## LiF in Fm-3m, cleavage on the (210) plane, cut between atomic planes 0.89 Å apart, with Li and F outermost on both sides, reconstructed in a cell of 3.99 × 8.92 Å
HSE06 on r2SCAN geometries results
remark: not checked against measurements
relaxed work of separation (both faces together, for the lowest structure found in r2SCAN): 0.961 J/m²

## SiO2 in P3_121, (01-11) cleavage, alpha-quartz lattice, cleavage through a 0.94 Å gap between atomic planes, exposing oxygen on both faces
PBEsol on rescaled r2SCAN geometries results
remark: not checked against measurements; the slab may have begun to change phase, so it may depend on the thickness; the clean faces are a reconstruction, which may need heat to form; may depend on the slab's thickness; the indices depend on the axes' setting, which may be turned 180° about c from the usual one
relaxed work of separation (both faces together, in the 1×1 cell): 2.05 J/m²